First-principles data

Crystal, System, Method, Remark, Lowest eigenvalue of ε(0), Second-largest eigenvalue of the total (electronic + ionic) dielectric tensor, Maximum static dielectric eigenvalue ε_max
anatase TiO2 with 1 Ti replaced by C in a supercell of 8 formula units, "stress-free, space group P1, the ideal anatase cell's axes a ≤ b, single domain at 0 K and fixed strain", DFT (LDA), "the same calculation in r2SCAN+rVV10 missed its lab check; the cell is polar, so this may be a frozen ferroelectric's response", 20.6, 35.0, 38.3
perovskite-type SrTiO3 in which barium replaces 6 of the strontium atoms in 8 formula units, "one quasi-random cell, stress-free, space group Cm, pseudocubic axes a ≤ b ≤ c, single domain at 0 K and fixed strain", DFT (LDA), "the same calculation in r2SCAN+rVV10 missed its lab check; functionals disagree over twofold along one direction; the cell is polar, so this may be a frozen ferroelectric's response; omits the quantum motion that keeps real SrTiO3 non-polar", 81.1, 152, 218
Ge-doped rutile TiO2 (1 Ge replacing Ti in 8 formula units), "(110) film at -2% biaxial strain, space group C2/m, the ideal rutile cell's axes a ≤ b, single domain at 0 K and fixed strain", DFT (LDA), the same calculation in r2SCAN+rVV10 missed its lab check; for one orientation of the dopants; undoped rutile TiO2 comes out much too soft, 43.9, 60.9, 71.8
Al-doped rutile TiO2 with 2 Al replacing Ti and 1 O vacancy per 16 formula units, "lowest arrangement found, (101) film at -1% biaxial strain, space group P1, the ideal rutile cell's axes, single domain at 0 K and fixed strain", DFT (LDA), "the same calculation in r2SCAN+rVV10 missed its lab check; the rutile cell can't hold a distortion that may lower it; functionals disagree over twofold along one direction; for one orientation of the dopants; the cell is polar, so this may be a frozen ferroelectric's response; undoped rutile TiO2 comes out much too soft", 56.9, 82.5, 278
perovskite SrTiO3 supercell of 8 formula units with 1 Ti vacancy and 2 O vacancies, "lowest arrangement found, stress-free, space group P1, pseudocubic axes a ≤ b ≤ c, single domain at 0 K and fixed strain", DFT (LDA), "the same calculation in r2SCAN+rVV10 missed its lab check; the cell is polar, so this may be a frozen ferroelectric's response; omits the quantum motion that keeps real SrTiO3 non-polar", 69.6, 100, 117
Sn-doped rutile TiO2 (1 Sn replacing Ti in 8 formula units), "(001) film at 0% biaxial strain, space group C2/m, the ideal rutile cell's axes a ≤ b, single domain at 0 K and fixed strain", DFT-PBEsol, the same calculation in r2SCAN+rVV10 missed its lab check; undoped rutile TiO2 comes out much too soft, 172, 267, 406
Sc-doped rutile TiO2 with 2 Sc replacing Ti and 1 O vacancy per 8 formula units, "lowest arrangement found, (110) film at -2% biaxial strain, space group Imm2, the ideal rutile cell's axes a ≤ b, single domain at 0 K and fixed strain", r2SCAN+rVV10 with PBEsol's Born charges and ε∞, this method missed its lab check; for one orientation of the dopants; undoped rutile TiO2 comes out much too soft, 17.0, 31.8, 33.5
a (001) superlattice of rutile TiO2 and ZrO2, "1 and 3 cation planes in turn, stress-free, space group Cmmm, the ideal rutile cell's axes a ≤ b, single domain at 0 K and fixed strain", DFT-PBEsol, the same calculation in r2SCAN+rVV10 missed its lab check; undoped rutile TiO2 comes out much too soft, 69.2, 71.9, 91.2
Sn-doped rutile TiO2 (7 Sn replacing Ti in 8 formula units), "one quasi-random cell, stress-free, space group Immm, the ideal rutile cell's axes a ≤ b, single domain at 0 K and fixed strain", DFT-PBEsol, the same calculation in r2SCAN+rVV10 missed its lab check; undoped rutile TiO2 comes out much too soft, 14.5, 18.1, 20.0
"(Ca + Ta)-doped rutile TiO2 (8-f.u. cell, Ti sites substituted with 1 Ca and 2 Ta)", "lowest arrangement found, stress-free, space group Cm, the ideal rutile cell's axes a ≤ b, single domain at 0 K and fixed strain", DFT-PBEsol, "the same calculation in r2SCAN+rVV10 missed its lab check; the cell is polar, so this may be a frozen ferroelectric's response; undoped rutile TiO2 comes out much too soft", 60.6, 120, 138
Ruddlesden-Popper Sr3Ti2O7, "(001) film at +1% biaxial strain, space group I4/mmm, the ideal Ruddlesden-Popper cell's axes a ≤ b, single domain at 0 K and fixed strain", DFT (LDA), the same calculation in r2SCAN+rVV10 missed its lab check; functionals disagree on whether it's polar; its symmetry isn't settled, 25.0, 384, 421
anatase TiO2 supercell of 8 formula units with 1 Ti replaced by La and 1 Li added interstitially, "lowest arrangement found, stress-free, space group P1, the ideal anatase cell's axes a ≤ b, single domain at 0 K and fixed strain", DFT-PBEsol, "the same calculation in r2SCAN+rVV10 missed its lab check; the cell is polar, so this may be a frozen ferroelectric's response", 22.9, 33.5, 55.8